{"compound": "a-SiO₂/ML-MoS₂", "system": "S vacancy (charge 0; 1.5 Å into the monolayer MoS2 from the interface; nearest its centre are S at 1.0 Å, Mo at 2.2 Å and S at 2.3 Å) in a stack", "method": "PBEsol on HSE06+D3(BJ) geometries", "remark": "atoms' shifts narrowly missed their lab check; one small model of the interface; includes a wider rearrangement of the stack; atoms move off their sites", "mean defect-induced chemical shift of the sulfur 2p binding energy (initial state, 2 atoms at 4.5 Å from the defect centre) [eV]": -0.03, "defect-induced initial-state Mo 3d core-level shift for one atom 4.5 Å from the defect center [eV]": 0.00}